Calculated properties

lead-doped Si₃Ge (P-4m2) containing 3.8×10²⁰ cm⁻³ of substitutional Pb_Ge (3.12% of that sublattice), ordered alloy, periodically repeated neutral dopants, lattice constants fixed at the undoped r2SCAN values, no SOC by r²SCAN (remark: not checked against measurements) => number of free charge carriers in the host bands per impurity atom 0.00
diffusive transport of rhenium along the Ir(111)/TiN(111) coincidence interface (TiN terminated by Ti), 16:13 heterointerface supercell, azimuthal angle 13.9°, misfit strain of 0.8% and 0.8% accommodated in TiN by PBEsol (remark: the same calculation in r2SCAN missed its lab check; an idealized interface) => energy of Re in the substitutional position above its ground-state configuration there 0.00 eV